La₃Pd₃Ge (Imm2) by DFT-r2SCAN → G 18.1 GPa, Young's modulus E 50.0 GPa, transverse contraction ratio 0.38, ρ_calc 7.73 g/cm3, bulk modulus 72.1 GPa, universal elastic anisotropy (AU) 0.40
Hf₂V₃Al (R3̄m) by DFT-r2SCAN → stiffness coefficient c11 163 GPa, stiffness coefficient c12 80.9 GPa, stiffness coefficient c13 75.0 GPa, stiffness coefficient c33 235 GPa, stiffness coefficient c44 67.5 GPa, stiffness coefficient c14 13.5 GPa
Y₂Pa₂Se₇ (Imm2) by DFT-r2SCAN → Y 4d orbital occupancy per atom 1.8, Pa 6d orbital occupancy per atom 2.5, Pa 5f orbital occupancy per atom 1.8, DOS-weighted average of E − E_VBM over occupied Pa 5f states -1.29 eV, Se 4p orbital occupancy per atom 4.5, DOS-weighted average of E − E_VBM over occupied Se 4p states -3.29 eV
pyrite-type osmium ditelluride by DFT-r2SCAN → Os 5d orbital occupancy per atom 7.3, EF-referenced center of mass of the occupied Os 5d partial DOS -1.77 eV, Te 5s orbital occupancy per atom 1.8, EF-referenced center of mass of the occupied Te 5s partial DOS -11.72 eV, Te 5p orbital occupancy per atom 4.0, EF-referenced center of mass of the occupied Te 5p partial DOS -3.70 eV
NiAsF (P2₁) by DFT-r2SCAN → valence-band hole effective mass at an angle of 4° to the reciprocal axis a* 0.60 m_e, hole eff. mass (b direction) 0.91 m_e, hole eff. mass (4° from c) 2.7 m_e
Zr₃Ti₂Si₃ (P6₃/mcm) by DFT-r2SCAN → net magnetic moment μ 0.00 μ_B/atom
Ni₇Pt₅ (C222) by DFT-r2SCAN → computed fundamental gap including spin–orbit effects 0.00 eV
CaBi₂ScO₆ (R3) by DFT-r2SCAN → Sc quadrupolar coupling constant CQ (absolute value) 10.8 MHz, highest Sc NQR frequency 2.32 MHz
Ti₄CuAlC₂ (P6̄m2) by DFT-r2SCAN → real dielectric function ε1(633 nm) 4.3, imaginary part of the dielectric constant at a wavelength of 633 nm 13
MgAu₆Ge (I4/mmm) by DFT-r2SCAN → imaginary part of the interband dielectric function at 3 eV 11, imaginary part of the interband dielectric function at 5 eV 5.3
Ni₃PdSe₈ (C2/m) by r2SCAN+rVV10 → reflectivity at 450 nm 52 %, reflectivity at 550 nm 54 %, reflectivity at 633 nm 54 %, reflectivity at 650 nm 54 %
Rb₂Mg₃CdF₁₂ (R3̄m) by DFT-r2SCAN → Mg quadrupolar coupling constant CQ (absolute value) 8.24 MHz, highest Mg NQR frequency 2.42 MHz, principal EFG component Vzz at the Cd site 5.00 ×10²¹ V/m², asymmetry parameter of the electric field gradient at Cd 0.00
Y₆CuAu₅ (Cmmm) by DFT-r2SCAN → imaginary part of the interband dielectric function at 0.5 eV 63, imaginary part of the interband dielectric function at 0.75 eV 49, imaginary part of the interband dielectric function at 1 eV 28, imaginary part of the interband dielectric function at 1.25 eV 12, imaginary part of the interband dielectric function at 1.5 eV 6.1, imaginary part of the interband dielectric function at 2 eV 5.1
Ti6IrAs2 (P-62m) by DFT-r2SCAN → Ti–Ir nearest-neighbor distance 2.50 Å, Ti–As nearest-neighbor distance 2.64 Å
C₆H₄CuN₅ (P1̄) by r2SCAN+rVV10 → ratio of bulk modulus to shear modulus 2.09, longitudinal elastic wave velocity (vl) 4.26 km/s, shear-wave speed cs 2.30 km/s, average sound velocity 2.57 km/s, Debye temperature 356 K, minimum lattice thermal conductivity 1.1 W/(m K)
Rb₂PdVS₄ (Fddd) by DFT-HSE06 → computed minimum direct band gap 0.84 eV
C₁₈H₁₂N₂S₂ (C2) by r2SCAN+rVV10 → mean Bader charge on carbon atoms 0.01 e, mean Bader charge on hydrogen atoms 0.07 e, mean Bader charge on nitrogen atoms -1.34 e, mean Bader charge on sulfur atoms 0.79 e
RbNbCl₆ (R3̄) by r2SCAN+rVV10 → energy above hull (E_hull) 7 meV per atom, cohesive energy 3.75 eV per atom, ρ_calc 3.03 g/cm3
Fr₂LiAsO₄ (Cmc2₁) by DFT-r2SCAN → principal EFG component Vzz at the Li site 0.151 ×10²¹ V/m², asymmetry parameter of the electric field gradient at Li 0.63, Li quadrupolar coupling constant CQ (absolute value) 0.146 MHz, highest Li NQR frequency 0.078 MHz, principal EFG component Vzz at the As site 1.49 ×10²¹ V/m², asymmetry parameter of the electric field gradient at As 0.41
Sr3VN3 (Cmcm) by DFT-r2SCAN → energy above hull (E_hull) 65 meV per atom, cohesive energy 4.58 eV per atom, ρ_calc 4.52 g/cm3
Fr3TcO3 (P21/m) by r2SCAN+rVV10 shifted to the HSE06 gap → refractive index (589 nm, 25° from c) 2.04, refractive index at 589 nm in a direction 36° from the a axis 2.07, b-axis refractive index at 589 nm 2.30
C₆H₅HgN₅S₂ (C2/c) by r2SCAN+rVV10 → formation enthalpy 0.06 eV per atom
RbPr₂CuS₄ (Cmcm) by DFT-HSE06 (remark: 4f levels left out) → computed minimum direct band gap 1.82 eV
Sr₂AgO₂F₂ (I4/mmm) by DFT-r2SCAN → Ag 4d orbital occupancy per atom 9.4, EF-referenced center of mass of the occupied Ag 4d partial DOS -4.32 eV, O 2p orbital occupancy per atom 5.2, EF-referenced center of mass of the occupied O 2p partial DOS -2.82 eV, F 2p orbital occupancy per atom 5.8, EF-referenced center of mass of the occupied F 2p partial DOS -4.92 eV